DFT results

aqueous Si-O scission with H2PO4⁻ as the etching species (Si(OSiH3)2(OH)-OH cluster for SiO2), 3 further explicit waters, etchant at 1 mol/L, associative path; ωB97M-V/SMD//B3LYP-D4 (remark: this method missed its lab check; the change with temperature is unreliable); ΔG‡ at 80 °C (maximum rise in G from the reactants or any prior minimum) 58.6 kJ/mol; base-10 logarithm of the per-bond Eyring rate in s⁻¹ at 80 °C and an etchant concentration of 1 mol L⁻¹ 4.2; ΔG‡ at 160 °C (maximum rise in G from the reactants or any prior minimum) 75.3 kJ/mol; base-10 logarithm of the per-bond Eyring rate in s⁻¹ at 160 °C and an etchant concentration of 1 mol L⁻¹ 3.9
zinc-blende SiGe, vanadium at the Si position, an ordered alloy, charge -1, spin 1, about Td symmetry, nucleus: Ge with 3 Si at 2.38 to 2.39 Å and 1 V at 2.47 Å, 2.47 Å from the atom with the most spin, mean of 4 alike; r2SCAN on HSE06 geometries (remark: the isotropic part lacks core polarization); isotropic hyperfine coupling A_iso of the ⁷³Ge nucleus 21.2 MHz; b(⁷³Ge) (hyperfine tensor with A∥ = a + 2b) 1.26 MHz